First-principles data

## amorphous In-Ga-Zn oxide (In:Ga:Zn = 2:1:1), O atom (bonded to 2 In and 1 Ga at 1.85 to 2.07 Å), defect-free, quenched sample 1
HSE06 on r²SCAN geometries results
remark: such values missed their lab check; a learned potential made the glass
¹⁷O C_Q: 4.95 MHz